V_O + H near the interface of a-Al2O3 on a-InGaZnO4, 0.4 Å into the a-Al2O3 from interface 2; r2SCAN meta-GGA (remark: one site in one model; includes a wider rearrangement of the stack; an unsure charge correction; a lower structure may be missing; the passivant doesn't stay bonded at the defect; not checked against measurements); passivation reaction energy (negative if exothermic) exchanging atoms with H2 molecules (Fermi level at mid-gap of amorphous InGaZnO4) -2.00 eV
vacant O site with 2 additional H near the a-SiO2/a-InGaZnO4 interface (model #2), 1.8 Å into the a-SiO2 from interface 2; HISS (remark: one site in one model; the passivant doesn't stay bonded at the defect; its depth differs with its charge; not checked against measurements); passivation reaction energy (negative if exothermic) exchanging atoms with H2 molecules (Fermi level at mid-gap of amorphous InGaZnO4) -2.61 eV
V_O + H near the interface of a-HfO2 on a-In3GaZn2O8, 2.0 Å into the a-HfO2 from interface 1; HISS (remark: one site in one model; a lower structure may be missing; the passivant doesn't stay bonded at the defect; its depth differs with its charge; not checked against measurements); passivation reaction energy (negative if exothermic) exchanging atoms with H2 molecules (Fermi level at mid-gap of amorphous In3GaZn2O8) -1.53 eV
O dangling bond (backed by one Si) with added H near the interface of SiO2 on Si(001), 4.0 Å into the a-SiO2 from interface 1; HSE06 hybrid DFT (remark: one site in one model; a lower structure may be missing; this method missed its lab check); passivation reaction energy (negative if exothermic) exchanging atoms with H2 molecules (Fermi level at mid-gap of Si) -1.81 eV
Ga-site Hf with added H close to the a-HfO2/a-InGa3Zn2O8 interface, 2.8 Å into the a-InGa3Zn2O8 from interface 1; r2SCAN meta-GGA (remark: one site in one model; includes a wider rearrangement of the stack; not checked against measurements); passivation reaction energy (negative if exothermic) exchanging atoms with H2 molecules (Fermi level at mid-gap of amorphous InGa3Zn2O8) -1.89 eV
V_O with 2 added H near the a-Al2O3/a-InGaZn4O7 interface, 2.2 Å into the a-InGaZn4O7 from interface 1; r2SCAN meta-GGA (remark: one site in one model; a lower structure may be missing; the passivant doesn't stay bonded at the defect; includes a wider rearrangement of the stack; not checked against measurements); passivation reaction energy (negative if exothermic) exchanging atoms with H2 molecules (Fermi level at mid-gap of amorphous InGaZn4O7) -1.71 eV
H added to a threefold-coordinated Si atom (bonded to three C) near the interface of SiO2 with the polar surfaces of 4H-SiC, in the 4H-SiC, 0.8 Å away from interface 1 with SiO2, Si face (0001); r2SCAN meta-GGA (remark: one site in one model; a lower structure may be missing; the same calculation in HSE06 missed its lab check); passivation reaction energy (negative if exothermic) exchanging atoms with H2 molecules (Fermi level at mid-gap of 4H-SiC) -1.31 eV
H-decorated Ga_In defect in the near-interface region of a-Al2O3 on bixbyite In2O3(001), depth into In2O3 (bixbyite) from interface 1: 3.7 Å; HISS (remark: one site in one model; not checked against measurements); passivation reaction energy (negative if exothermic) exchanging atoms with H2 molecules (Fermi level at mid-gap of bixbyite In2O3) -1.69 eV